First-principles data

r²SCAN+rVV10 predicts that the (110) 180° DW in polar Pca21-phase Hf<sub>0.5</sub>Zr<sub>0.5</sub>O<sub>2</sub> (with the tetragonal pattern kept and the polar layers in register, cations ordered in planes that alternate along c) (remark: not checked against measurements) has a theoretical energy gap (of a single domain, on the supercell's k-mesh) of 4.5 eV, a theoretical energy gap (with the walls, on the supercell's k-mesh) of 4.4 eV, an E<sub>VBM</sub> − E<sub>VBM</sub>(single domain) of 0.14 eV and a conduction band edge relative to a single domain's of -0.01 eV.
LDA gives HfO<sub>2</sub>:(La,W) in the polar Pca2₁ phase, on 6.25% and 3.12% of cation sites respectively (σ = 0, single SQS configuration, Hf<sub>29</sub>La<sub>2</sub>WO<sub>64</sub>) (remark: not checked against measurements) a theoretical energy gap (counting any defect levels) of 2.5 eV.
DD-PBE0 on r²SCAN+rVV10 geometries gives perovskite-type SrHfO<sub>3</sub> in which zinc replaces 1 of the hafnium atoms and lanthanum replaces 2 of the strontium atoms in 8 formula units (most favorable arrangement found, P1 symmetry, no external stress) (remark: not checked against measurements) a theoretical energy gap of 5.6 eV.
HSE06 on r²SCAN+rVV10 geometries gives antipolar orthorhombic (Pbca) Hf0.75Zr0.25O2 with Y on 12.5% of the cation sites and compensating vacancies on 3.12% of the O sites (stress-free, one quasi-random Hf21Zr7Y4O62 cell) (remark: not checked against measurements) a theoretical energy gap (counting any defect levels) of 5.4 eV.
HSE06 on r²SCAN+rVV10 geometries predicts that Mg and Ge co-doped wurtzite GaN (8.33% and 8.33% of cation sites, respectively) (zero stress, one Ga<sub>40</sub>Mg<sub>4</sub>Ge<sub>4</sub>N<sub>48</sub> SQS supercell, best unconstrained minimum-energy path found for switching 48 f.u.) has a theoretical energy gap (at the transition state) of 2.8 eV.
HSE06 on r²SCAN+rVV10 geometries gives wurtzite Al0.75Sc0.25N with Zr on 6.25% of the cation sites and compensating vacancies on 2.08% of the cation sites ((0001) film at +2% biaxial strain, one quasi-random Al32Sc12Zr3N48 cell, lowest unconstrained path found for polarization reversal in 48 formula units) a theoretical energy gap (at the transition state) of 3.4 eV.
rev-vdW-DF2 predicts that a 6-layer stack of WSe2 in AbA BcB AbA BcB CaC AbA stacking (sites lettered from the bottom, anions in capitals) (remark: not checked against measurements) has a theoretical energy gap of 1.0 eV.
HSE06 gives HfO<sub>2</sub> in the tetragonal P42/nmc phase with S at an anion-site fraction of 3.12% (σ = 0, Hf<sub>32</sub>O<sub>62</sub>S<sub>2</sub> supercell) (remark: not checked against measurements; the tetragonal cell is distorted, and is tetragonal only on average) a theoretical energy gap (counting any defect levels) of 4.9 eV.
HSE06 on r²SCAN+rVV10 geometries predicts that polar orthorhombic (Pca21) ZrO2 with N on 3.12% of the anion sites and compensating vacancies on 1.56% of the O sites (clamped to the polar phase's (111) plane at -2% biaxial strain, in its own lowest orientation, Zr32O61N2 cell) (remark: not checked against measurements) has a theoretical energy gap (counting any defect levels) of 4.8 eV.
LDA gives tetragonal (P42/nmc) Hf0.5Zr0.5O2 with Y on 12.5% of the cation sites and compensating vacancies on 3.12% of the O sites (clamped to the polar phase's (111) plane at 0% biaxial strain, in its own lowest orientation, one quasi-random Hf14Zr14Y4O62 cell) (remark: not checked against measurements; the tetragonal cell is distorted, and is tetragonal only on average) a theoretical energy gap (counting any defect levels) of 3.8 eV.
HSE06 on r²SCAN+rVV10 geometries gives oxygen-deficient antipolar Pbca Hf<sub>0.5</sub>Zr<sub>0.5</sub>O<sub>2</sub> with cation fractions of 3.12% Al and 3.12% Sc compensated by vacancies at 1.56% of the oxygen positions (σ = 0, single SQS configuration, Hf<sub>15</sub>Zr<sub>15</sub>AlScO<sub>63</sub>) (remark: not checked against measurements) a theoretical energy gap (counting any defect levels) of 5.4 eV.
HSE06 on r²SCAN+rVV10 geometries gives layered hexagonal (held flat) ZnO with Ga on 4.17% of the cation sites and compensating vacancies on 2.08% of the cation sites (stress-free, one quasi-random Zn45Ga2O48 cell) (remark: this method missed its lab check) a theoretical energy gap (counting any defect levels) of 2.6 eV.